DFT results

Compound & Symmetry & Method & Remark & Energy of mixing ΔE_mix (reference states: Sr3PbO and Ca3PbO, both in space group Pm-3m) [meV per atom] \\
\hline
Sr2CaPbO & P4/mmm & PBEsol & doubtful: the cell and its end members may not have kept one structure & 18.75 \\
SrCa2PbO & P4/mmm & MACE-MPA-0 (machine-learned potential) & doubtful: the cell and its end members may not have kept one structure & 16.31 \\